Q: What does N12 give for Mg₂PAs₃ (#36) (remark: without LO-TO splitting)?
A: The highest phonon wavenumber at q = 0 (without LO–TO splitting) is 404 cm^-1.

Task: estimate the vdW-DF-C09 result for PbGe₂Si₅ (#121) (remark: without LO-TO splitting).
Answer: highest phonon wavenumber at q = 0 (without LO–TO splitting) 484 cm^-1

Task: estimate the GAM result for ZnIrNb (#187) (remark: without LO-TO splitting).
Answer: highest phonon wavenumber at q = 0 (without LO–TO splitting) 266 cm^-1

Task: estimate the PBEsol result for ZnNiLa₂ (#38) (under 1.5 GPa pressure) (remark: without LO-TO splitting).
Answer: highest phonon wavenumber at q = 0 (without LO–TO splitting) 189 cm^-1

Task: estimate the PET-OMat-S (machine-learned potential) result for FeTa₅ (#123) (+1.2% (100) biaxial strain) (remark: without LO-TO splitting).
Answer: highest phonon wavenumber at q = 0 (without LO–TO splitting) 213 cm^-1

Task: estimate the SevenNet-0 (machine-learned potential) result for IrPd₅Mo₂ (#38) (remark: without LO-TO splitting).
Answer: highest phonon wavenumber at q = 0 (without LO–TO splitting) 201 cm^-1

Q: What does MACE-MPA-0 (machine-learned potential) give for MoTa₂C₂Si (#107) (remark: without LO-TO splitting)?
A: The highest phonon wavenumber at q = 0 (without LO–TO splitting) is 546 cm^-1.

Task: estimate the PBEsol result for ZrAl₂O₅ (#63) (+0.5% (001) biaxial strain) (remark: without LO-TO splitting).
Answer: highest phonon wavenumber at q = 0 (without LO–TO splitting) 833 cm^-1

Task: estimate the PBEsol result for RuV₅ (#65) (+0.75% (100) biaxial strain) (remark: without LO-TO splitting).
Answer: highest phonon wavenumber at q = 0 (without LO–TO splitting) 302 cm^-1

Q: What does HSE06 give for AgCu6In (P-6m2) (remark: without LO-TO splitting)?
A: The highest phonon wavenumber at q = 0 (without LO–TO splitting) is 211 cm^-1.

Q: What does r2SCAN give for HgAg₂SiS₄ (#121) (remark: without LO-TO splitting)?
A: The highest phonon wavenumber at q = 0 (without LO–TO splitting) is 504 cm^-1.

Q: What does vdW-DF-cx give for PtRu (#123) (+2.25% [100]/[001] shear strain) (remark: without LO-TO splitting)?
A: The highest phonon wavenumber at q = 0 (without LO–TO splitting) is 214 cm^-1.

Task: estimate the PBEsol result for FeNiP (P-62m) (+3.6% shear strain between [11-20] and [0001]) (remark: without LO-TO splitting).
Answer: highest phonon wavenumber at q = 0 (without LO–TO splitting) 452 cm^-1

Task: estimate the GFN1-xTB (tight binding) result for SnZrTiWS₈ (#2) (remark: without LO-TO splitting).
Answer: highest phonon wavenumber at q = 0 (without LO–TO splitting) 372 cm^-1

Task: estimate the PBEsol result for ZnPb₂Se₂Te (#164) (remark: without LO-TO splitting).
Answer: highest phonon wavenumber at q = 0 (without LO–TO splitting) 151 cm^-1

Q: What does PBEsol give for PbBaSO₆ (#149) (in the unit cell of RaPbSO₆) (remark: without LO-TO splitting)?
A: The highest phonon wavenumber at q = 0 (without LO–TO splitting) is 670 cm^-1.